* CuAlGe2O6 [R3], at 8 GPa: PBEsol average volume per atom 9.1 Å^3/atom